Calculated properties

When CI3F (Pnma) (at 1.5 GPa) is calculated with r²SCAN+rVV10 (remark: doubtful), the reciprocal of the direction-averaged inverse hole effective mass is 0.939 m0.

When CBr4 (I-42m) is calculated with rVV10, the optical absorption threshold at 10 per micron is 3.280 eV, the reflectance (589 nm) is 14.95 %, the n(589 nm) is 2.261, the extinction coefficient κ (λ = 589 nm) is 0.000, the n(193 nm) is 1.595 and the extinction coefficient κ (λ = 193 nm) is 0.583. When CBr4 (monoclinic, C2/c) is measured, the refractive index is 1.726 (at 589 nm, greatest principal value).

When VNa₃Te₄ (R3m) (at 3 GPa) is calculated with GGA-PBEsol, the volume is 26.2 Å³/atom.

When Zn4O3S (I-42m) is calculated with SG4, the Hill-averaged shear modulus GH is 34.98 GPa, the Young's modulus (Voigt–Reuss–Hill average) is 95.74 GPa, the second-order elastic constant C11 is 150.6 GPa, the second-order elastic constant C12 is 109.7 GPa and the second-order elastic constant C13 is 108.9 GPa.